Calculated properties

## La5Ni6In11 (Cmmm)
DFT-r2SCAN results
formation energy from the elements: -0.52 eV per atom

## Co₂Pt₉Cu (P4/mmm)
DFT-r2SCAN results
formation energy from the elements: -0.13 eV per atom

## Ac(SO4)F (C2/m)
DFT-r2SCAN results
formation energy from the elements: -2.75 eV per atom

## HfFeCo₂B (P4/mmm)
DFT-r2SCAN results
formation energy from the elements: -0.23 eV per atom

## NbCuSi (I4/mmm)
DFT-r2SCAN results
formation energy from the elements: -0.51 eV per atom

## CaSn2Te4 (Cmcm)
r2SCAN+rVV10 results
formation energy from the elements: -0.64 eV per atom

## Sr2Au4In3Al (P-4m2)
DFT-r2SCAN results
formation energy from the elements: -0.61 eV per atom

## CuCd₃Br₈ (C2/m)
r2SCAN+rVV10 results
formation energy from the elements: -0.87 eV per atom

## BiMnO4 (I41/a)
r2SCAN+U results
formation energy from the elements: -1.36 eV per atom

## Bi₄CdSe₇ (P3̄m1)
r2SCAN+rVV10 results
formation energy from the elements: -0.48 eV per atom

## LaCuOTe (lanthanum copper oxytelluride) (P4/nmm)
DFT-r2SCAN results
formation energy from the elements: -2.08 eV per atom

## K₃Ag₃Ta₂S₈ (C2/c)
r2SCAN+rVV10 results
formation energy from the elements: -1.03 eV per atom

## RhPd₅Pt₆ (Immm)
DFT-r2SCAN results
formation energy from the elements: -0.03 eV per atom

## Sc₂SbSe (Pnma)
DFT-r2SCAN results
formation energy from the elements: -1.49 eV per atom

## Ni₂Ga₂Si (P3̄m1)
DFT-r2SCAN results
formation energy from the elements: -0.40 eV per atom

## Pt6AuB3 (P1)
DFT-r2SCAN results
formation energy from the elements: -0.16 eV per atom

## La₃Mg₇Pd₄ (C2/m)
DFT-r2SCAN results
formation energy from the elements: -0.53 eV per atom

## Hg₃(SO₄)₂(OH)₂·H₂O (C2/c)
r2SCAN+rVV10 results
formation energy from the elements: -1.10 eV per atom

## VGa3 (I4/mmm)
DFT-r2SCAN results
formation energy from the elements: -0.19 eV per atom

## BaSrMgSe3 (Pnma)
r2SCAN+rVV10 results
formation energy from the elements: -2.06 eV per atom

## AgTeO₃ (P2₁/c)
DFT-r2SCAN results
formation energy from the elements: -0.80 eV per atom

## Mg₃Ir₂Ga (Fd3̄m)
DFT-r2SCAN results
formation energy from the elements: -0.49 eV per atom

## Mg₄Mo₃O₁₂ (Pnma)
r2SCAN+U results
formation energy from the elements: -2.42 eV per atom

## marcasite FeTe2 (Pnnm)
DFT-r2SCAN results
formation energy from the elements: -0.07 eV per atom
measured: formation enthalpy -17.2 kcal/mol (298 K)